According to ωB97X-D3(BJ), the gas-phase protolysis GeCl4 + HCOOH → GeCl3OCHO + HCl has a Ge-Cl distance (reacting bond in the first reactant) of 2.11 Å, a Ge-Cl Mayer bond order (reacting bond in the first reactant) of 1.12, a Hirshfeld charge on the Ge in the first reactant of 0.42 e, a H-O distance (reacting bond in the second reactant) of 0.97 Å and a H-O Mayer bond order (reacting bond in the second reactant) of 0.95.